Simulation summary

HSE06 run on 4H-silicon carbide [P63mc, hexagonal], Ga-C pair (Ga_Si–C_i), 4H polytype, charge 0, spin 1/2, on the quasi-cubic site of Si, about Cs symmetry, nucleus: C with 4 Si at 1.88 to 1.91 Å, 2.72 Å from the atom with the most spin, mean of 2 alike finished: smallest-magnitude principal value of the ¹³C hyperfine tensor = 42.6 MHz, ¹³C hyperfine tensor eigenvalue with the second-largest absolute value = 42.9 MHz, A(¹³C) principal value (largest in magnitude) = 55.8 MHz, core-polarization correction to the ¹³C Fermi-contact hyperfine coupling = -3.68 MHz